First-principles data

| formula | symmetry | system | method | remark | result |
|---|---|---|---|---|---|
| Ti2VTa3Ge3 | Amm2, orthorhombic | - | rSCAN | - | N(E) within ~0.4 eV of EF 0.763 states/eV per atom |
| TbRuGa3 | Pm-3m | Ag substituting for Ru, 1 in 6 | r2SCAN meta-GGA | doubtful: the cells may be in different spin or electronic states, so their differences needn't come from the stated change | N(E) within ~0.4 eV of EF 0.479 states/eV per atom; spin polarization ratio near the Fermi energy -24.04 %; net spin magnetisation per cell 35.98 μB |
| Si4CGe3 | Pmm2 | - | SCAN | - | N(E) within ~0.4 eV of EF 0.066 states/eV per atom |
| Mg8LaAg4 | I4/mmm | Pb substituting for Ag, 25% Pb | PBEsol+D3(BJ) | - | N(E) within ~0.4 eV of EF 0.432 states/eV per atom |
| BiNiF6 | R-3, rhombohedral | substitutional Zn on the Ni site (Zn_Ni), 1 out of 4 | HSE06 hybrid DFT | - | N(E) within ~0.4 eV of EF 0.041 states/eV per atom |
| MoSi7C8 | P3m1, trigonal | substitutional In on the Si site (In_Si) (site 4 of 7), 4.76% In doping | GFN1-xTB (tight binding) | - | N(E) within ~0.4 eV of EF 0.296 states/eV per atom |
| Co3Ni3Cu | R3m | Fe substituting for Co (next to 9 Co and 3 Cu), 16.7% Fe | BEEF-vdW | - | N(E) within ~0.4 eV of EF 1.108 states/eV per atom; spin polarization ratio near the Fermi energy -61.18 %; net spin magnetisation per cell 13.88 μB; largest on-site spin moment 2.256 μB |
| La2Cu3PtGe4 | P-4m2 | - | r2SCAN meta-GGA | - | N(E) within ~0.4 eV of EF 0.406 states/eV per atom |
| 1T'-tantalum ditelluride | C2/m, monoclinic | substitutional Sn on the Te site (Sn_Te) (site 1 of 3), 2.78% Sn doping | r2SCAN+SOC | - | N(E) within ~0.4 eV of EF 0.397 states/eV per atom |
| HfZrMoN3 | P-6m2 | Ta substituting for Zr (site 1 of 2), 1 in 8 | r2SCAN+SOC | - | N(E) within ~0.4 eV of EF 0.495 states/eV per atom |
| CdI2-type titanium ditelluride | - | substitutional Co on the Ti site (Co_Ti), 1 out of 9 | HSE06 hybrid DFT | - | N(E) within ~0.4 eV of EF 0.232 states/eV per atom |
| A15 Ti3Au | - | substitutional Si on the Au site (Si_Au), 1 out of 8 | r2SCAN meta-GGA | - | N(E) within ~0.4 eV of EF 0.973 states/eV per atom |
| LaNiO3 | R-3c, rhombohedral | substitutional Si on the Ni site (Si_Ni), 1 out of 8 | r2SCAN meta-GGA | - | N(E) within ~0.4 eV of EF 0.077 states/eV per atom; net spin magnetisation per cell 8 μB; largest on-site spin moment 1.454 μB |
| WMo3S2Te6 | Pm, monoclinic | - | HSE12s | - | N(E) within ~0.4 eV of EF 0.195 states/eV per atom |
| Ni7Sn8 | P2/m | neutral Ni vacancy (site 1 of 5), 30-atom cell | DFT-LDA | - | N(E) within ~0.4 eV of EF 0.454 states/eV per atom |
| CuGa5 | I4/mcm | Co substituting for Cu, 1 in 4 | v2-sregTM | - | N(E) within ~0.4 eV of EF 0.258 states/eV per atom |